Computed values

- cubic BAs (space group F-43m), (110) surface, 20.4 Å film: DFT-PBE valence band maximum below the vacuum level 5.07 eV
- Al1 Ga1 O3 (space group R3̄), (0001) surface plane, 17.9 Å film: DFT-PBE valence band maximum below the vacuum level 6.54 eV
- SrAgSF (space group P4/nmm), (100) surface, 8.1 Å film: rSCAN valence band maximum below the vacuum level 4.03 eV
- SnGeTe2 (space group Cm), (010) surface, 8.6 Å film: HSE06@PBE valence band maximum below the vacuum level 4.61 eV